DFT results

* Sn₂Ru₃S₂ (R3̄m, rhombohedral), neutral H at an interstitial site (Hᵢ), 28-atom cell, chemical potentials of the pure elements: optB88-vdW (remark: doubtful: it includes the strain energy of another functional's geometry) defect formation energy 0.26 eV
* Sc₃MgN (Pm3̄m, cubic), neutral vacant Mg site (Va_Mg), 35-atom cell, chemical potentials of the pure elements: r2SCAN defect formation energy 2.43 eV
* Pd₆VSb (P4/mmm, tetragonal), neutral vacant Pd site (Va_Pd) (next to 8 Pd and 4 Sb), 32-atom cell, chemical potentials of the pure elements: HSE06 (remark: doubtful: it includes the strain energy of another functional's geometry) defect formation energy 1.21 eV
* Ag₃PdHf₂ (P4mm, tetragonal), neutral vacant Hf site (Va_Hf) (next to 9 Ag and 1 Pd), 24-atom cell, chemical potentials of the pure elements: MACE-MPA-0 (machine-learned potential) defect formation energy 1.26 eV